Simulation summary

## RbAc2Ag5Sn [P-6m2]
r2SCAN results
formation energy: -0.30 eV/atom

## CsPd3Pb2 [P-3m1]
r²SCAN+rVV10 results
formation energy: -0.31 eV/atom

## Na2Tb2ThCl12 [P1]
r²SCAN+rVV10 results
formation energy: -2.54 eV/atom

## Sr2CoSbO6 [P-1]
r2SCAN results
formation energy: -2.23 eV/atom

## alpha-MgSO4
r2SCAN results
formation energy: -2.12 eV/atom
observed: formation enthalpy = -1284.9 kJ/mol (298 K)

## TaBeB4 [P6/mmm]
PBE results
formation energy: -0.24 eV/atom

## PaIr3B2 [P6/mmm]
PBEsol results
formation energy: -0.65 eV/atom

## ZrCu2Zn [Fm-3m]
PBE results
formation energy: -0.24 eV/atom

## V3SiN [Cmcm]
r2SCAN results
formation energy: -0.90 eV/atom

## Pd2Pt2Se [Cmcm]
r2SCAN results
formation energy: -0.12 eV/atom

## Ca2CuN2 [I4/mmm]
r2SCAN results
formation energy: -0.71 eV/atom

## K6PCl3 [R3]
r²SCAN+rVV10 results
formation energy: -1.42 eV/atom